Calculated properties

HSE06 with spin–orbit coupling predicts that mobile holes (h⁺) in C2La2N4O (C2/c, monoclinic) has a max. power factor/τ (T = 300 K) of 17 ×10¹⁰ W/(m K² s), a max. power factor/τ (T = 600 K) of 35 ×10¹⁰ W/(m K² s) and a max. power factor/τ (T = 900 K) of 45 ×10¹⁰ W/(m K² s).